First-principles data

alpha-Y2TiO5 | G0W0 with the Bethe-Salpeter equation (from r²SCAN) | lowest G₀W₀-BSE excitation energy at Q = 0 4.95 eV | computed exciton binding energy included in the optical gap 1.03 eV
(100)-oriented cubic nickel oxide surface | the study of adsorption in HSE06+D4 (starting from r²SCAN's structures) | H2O adsorption energy (HSE06+D4) -0.61 eV | NH3 adsorption energy (HSE06+D4) -0.80 eV | H2O adsorption energy minus NH3 adsorption energy using HSE06 with Grimme's D4 dispersion correction 0.19 eV
(210)-oriented ThWSi2 surface in No. 62 | LDA | work function φ 4.15 eV
Ni3AuSi6 in No. 166 | r2SCAN | heat of formation -0.34 eV per atom
LaY3S6 in No. 11 | an optimally tuned hybrid (PBE-based, with a spin-orbit correction) | excess of the minimum direct energy gap over E_g as predicted by the optimally tuned hybrid 0.00 eV
HgV4O10 in No. 12 | r2SCAN | bulk modulus B_0 69 GPa
CuCdF4 in No. 140 | r²SCAN+U | shear modulus G 36 GPa | E 98 GPa
Ca2In3Sn3 in Pmmm | r2SCAN | bulk modulus B_0 46 GPa